Calculated properties

[G₀W₀@r2SCAN] Mg-Cu-Sn compound MgCuSn (space group F-43m, No. 216), start: r²SCAN: quasiparticle renormalization factor Z at E_F from G₀W₀ on top of r²SCAN = 0.73, G0W0 band narrowing at the Fermi level (r2SCAN starting point) = 1 %, occupied quasiparticle bandwidth from one-shot GW on r2SCAN = 5.58 eV
[G₀W₀@r2SCAN] Fe-Co-Al compound FeCo3Al2 (space group P4/mmm, No. 123), start: r²SCAN: quasiparticle renormalization factor Z at E_F from G₀W₀ on top of r²SCAN = 0.64, G0W0 band narrowing at the Fermi level (r2SCAN starting point) = 11 %, occupied quasiparticle bandwidth from one-shot GW on r2SCAN = 11.32 eV
[G₀W₀@r2SCAN] barium lanthanum niobium oxide (BaLaNb2O6) (space group P4/mmm, No. 123), start: r²SCAN: quasiparticle renormalization factor Z at E_F from G₀W₀ on top of r²SCAN = 0.611, G0W0 band narrowing at the Fermi level (r2SCAN starting point) = -62 %, occupied quasiparticle bandwidth from one-shot GW on r2SCAN = 1.65 eV
[G₀W₀@r2SCAN] Ta5Si3N (space group P63/mcm), start: r²SCAN: quasiparticle renormalization factor Z at E_F from G₀W₀ on top of r²SCAN = 0.74, G0W0 band narrowing at the Fermi level (r2SCAN starting point) = -1 %, occupied quasiparticle bandwidth from one-shot GW on r2SCAN = 12.05 eV